First-principles data

With LDA, we obtain for monoclinic LiPd3Pt6 (space group Pm) a density of states within about 0.4 eV of the Fermi level of 1.169 states/eV per atom.
With PBEsol, we obtain for a neutral Nb-on-Al antisite defect (next to 8 Al, 3 Nb and 1 Ta) in monoclinic Al6NbTa (space group C2/m) (supercell of 24 atoms) a density of states within about 0.4 eV of the Fermi level of 0.329 states/eV per atom.
Calculations on trigonal C2Nb2TaTi (space group P3m1) with PBEsol yield a density of states within about 0.4 eV of the Fermi level of 0.592 states/eV per atom.
With PBE, we obtain for Nb substituting for Ti in TiTaRe2 (space group Fm-3m) (1 in 8) a density of states within about 0.4 eV of the Fermi level of 0.507 states/eV per atom.
Calculations on Ga at the Co position (6-fold site) in pentlandite nonacobalt octasulfide (1 out of 18) with r²SCAN+rVV10 yield a density of states within about 0.4 eV of the Fermi level of 0.542 states/eV per atom.
Calculations on FePd (space group R-3m) with r2SCAN yield a density of states within about 0.4 eV of the Fermi level of 0.789 states/eV per atom, a spin polarisation near the Fermi level of -67.01 % and a largest spin moment on one atom of 3.119 μB. As measured, FePd (CuAuI type, P4/mmm) has an ordered moment of 2.85 μB (for Fe).
With PBEsol, we obtain for Ag at the Cu position in tetragonal BBaCuLaO5 (space group P4bm) (1 out of 4) a density of states within about 0.4 eV of the Fermi level of 0.087 states/eV per atom.
With LDA, we obtain for cubic CoNi3Si8 (space group Pm-3m) (remark: doubtful) a density of states within about 0.4 eV of the Fermi level of 0.160 states/eV per atom.
With PW91, we obtain for WNbSi4 (space group I41/amd) a density of states within about 0.4 eV of the Fermi level of 0.270 states/eV per atom.
Calculations on monoclinic HfNiSi4Ti2 (space group Pm) with MS2 yield a density of states within about 0.4 eV of the Fermi level of 0.540 states/eV per atom.
With PBEsol, we obtain for SnSi3C2Ge2 (space group Pmm2) (under +3% of biaxial strain in the (001) plane (on the ordered crystal's own axes)) a density of states within about 0.4 eV of the Fermi level of 0.234 states/eV per atom.
Calculations on rock-salt LaAs (space group Fm-3m) with revPBE yield a density of states within about 0.4 eV of the Fermi level of 0.163 states/eV per atom.